Computed values

| crystal | space group | system | method | remark | result |
|---|---|---|---|---|---|
| rhombohedral BaCaBiBr (10-11) surface | R-3m | film thickness 4.5 Å | HISS | - | calculated E_g 2.2 eV |
| hexagonal MoN | P63/mmc | v(Mo)⁰ (site 1 of 2), 32-atom simulation cell, N-rich chemical potentials | PET-OMat-S (machine-learned potential) | - | formation energy E_f -0.3 eV |
| monoclinic KBiO2 (100) surface | C2/c | film thickness 6.4 Å | r²SCAN | - | calculated E_g 2.8 eV |
| Hf2Mn3Fe | R-3m | - | HSE06 | doubtful: the average over energy may be far from the value at the Fermi level itself, and can even change the other way | DOS within ~0.4 eV of E_F 0.435 states/eV per atom |